According to r2SCAN+D3(BJ)-ATM, CO2 [Pnma] has a theoretical band gap Eg of 7.34 eV. According to WC, ScHf2B6 [P6/mmm] has a theoretical band gap Eg of 0.00 eV. According to HSE06, Y3Mg2In [P4/mmm] has a theoretical band gap Eg of 0.00 eV. At the HSE06 level, Ti2ZrMoN4 [P-6m2] shows a theoretical band gap Eg of 0.00 eV. At the HSE06 level, Al4PSb3 [P-4m2] shows a theoretical band gap Eg of 1.47 eV. At the revM06 level, La2GeMoO8 [I-4] (+0.8% biaxial strain parallel to (001)) shows a theoretical band gap Eg of 6.05 eV. According to HSE06, Y2Pt2Ag [Immm] has a theoretical band gap Eg of 0.00 eV. At the HSE06 level, PbZn3SeTe3 [Pmm2] (cell parameters taken from PbCd3SeTe3) shows a theoretical band gap Eg of 1.48 eV. According to rVV10, MoCl6 [R-3] (at 8 GPa) has a theoretical band gap Eg of 0.54 eV. At the LDA (VWN) level, MgGeS2 [P6_3mc] (cell parameters taken from MgSnS2) shows a theoretical band gap Eg of 1.38 eV. According to PBEsol, Li2RbPSe2S2 [Fmm2] has a theoretical band gap Eg of 1.75 eV. At the HSE06 level, WMoTe4 [R3m] shows a theoretical band gap Eg of 1.29 eV. At the r2SCAN level, Pt4NbV3 [I4/mmm] (cell parameters taken from Co4NbV3) shows a theoretical band gap Eg of 0.00 eV. Measurements on unstrained CuSbS2 (Pnma) find a band gap of 1.5 eV (approximate). At the HSE06 level, chalcostibite CuSbS2 [Pnma] (+1% uniaxial strain along [001], other dimensions held) shows a theoretical band gap Eg of 1.58 eV. At the PBEsol+DMFT level, MnCoGa [I4mm] shows a theoretical band gap Eg of 0.00 eV. At the rVV10 level, TiZrS4 [Cm] shows a theoretical band gap Eg of 0.39 eV. According to HSE12s+SOC, Rb3TeO3F3 [R3] has a theoretical band gap Eg of 5.05 eV. At the optB88-vdW level, LaCuAl3 [I4mm] shows a theoretical band gap Eg of 0.00 eV. According to vdW-DF2, Ca2InCuP2 [P-6m2] (cell parameters taken from Ca2AuCuP2) has a theoretical band gap Eg of 0.00 eV. At the HSE06 level, Cd5S4Se [R3m] (at 6 GPa) shows a theoretical band gap Eg of 1.87 eV. According to sX-LDA, BaTlSCl [R3m] has a theoretical band gap Eg of 2.95 eV. According to HSE06, CuInAlGa3O8 [R3m] (remark: doubtful) has a theoretical band gap Eg of 1.01 eV. At the HISS+SOC level, MAX-phase Ta2GaC (+2.4% biaxial strain parallel to (0001)) shows a theoretical band gap Eg of 0.00 eV. According to HSE06, ScTi5 [P-62m] (cell parameters taken from ScHf5) has a theoretical band gap Eg of 0.00 eV.